Calculated properties

* TiRhSi (P63/mmc, no. 194): HSE density of electronic states g(E) within roughly 0.2 eV on either side of the Fermi level 0.422 states/eV per atom, arithmetic mean of the Voigt and Reuss shear moduli 69.82 GPa, Young's modulus E in the Hill approximation 188.6 GPa, elastic constant C11 368.5 GPa, elastic constant C12 172.4 GPa, elastic constant C13 137.1 GPa
* Hg5SSe3Te (Imm2, no. 44): GGA-PBEsol bulk modulus B0 51 GPa